DFT results

[HSE06@PBE] HfCl₄ in P2/c, -2% biaxial strain in the (001) plane: calculated band gap = 5.33 eV
[TM] Sb₄TeSe₃Cl₄ in P3m1, on the lattice of Sb4TeSe3Br4: calculated minimum vertical band gap = 1.264 eV
[r2SCAN+SOC] Ga₅Al₃Ca₂ in Pm: density of states N(E) averaged over approximately E_F ± 0.2 eV = 0.176 states/eV per atom, energy relative to the C222 ordering = 30.39 meV per atom
[Hartree-Fock] CuLi₂SbS₄ in Pc, +2% biaxial strain in the (001) plane: strong-absorption onset (α = 10 μm⁻¹) = 9.075 eV, optical reflectance for 589 nm light = 8.443 %, refractive index n (λ = 589 nm) = 1.819, 589 nm extinction coefficient = 0.000, refractive index n (λ = 193 nm) = 1.996, 193 nm extinction coefficient = 0.000
[GAM] Li₄Sc₃Si₄ in Immm, on the lattice of Sc3Cu4Si4: calculated band gap = 0.00 eV
[PBEsol] Au₅K₇Sb₄O₁₆ in P2: calculated minimum vertical band gap = 1.239 eV
[HSE12] Sn₄Cu₂Co in C2/m: density of states N(E) averaged over approximately E_F ± 0.2 eV = 0.238 states/eV per atom
[HSE06] BiAgTe₂ in R-3m, started as P-3m1 (remark: doubtful: it includes the strain energy of another functional's geometry): heat of formation = -0.19 eV/atom
[PBEsol] InCu₆La₂ in P-3m1: heat of formation = -0.14 eV/atom
[PBEsol] CuLaGe in P-6m2, +1.5% biaxial strain in the (0001) plane, other dimensions held (remark: without LO-TO splitting): ω_max(Γ) = 205 1/cm
[r2SCAN] MoWTi₂C₄ in C2/m: cell volume per atom = 10.2 A^3/atom
[PBEsol] Na₂GeSSe₂ in Cmc2₁: directional harmonic mean hole mass ⟨1/m_h*⟩⁻¹ = 1.063 m0, median optical excitation energy = 5.471 eV